DFT results

amorphous Ga-Zn-O with Ga:Zn = 5:1, Ga atom (bonded to 4 O; 3.47 Å from the defect) at an O vacancy (charge 0; the missing O was bonded to 3 Ga; nearest metals Ga at 1.2 Å, Ga at 1.7 Å, Ga at 2.6 Å, Ga at 3.1 Å and Ga at 3.1 Å) / r2SCAN (remark: such values missed their lab check; a learned potential made the glass; includes a lasting rearrangement of the glass) / ⁷¹Ga quadrupole coupling C_Q (eQV_zz/h): -15.8 MHz / quadrupolar asymmetry parameter η_Q: 0.46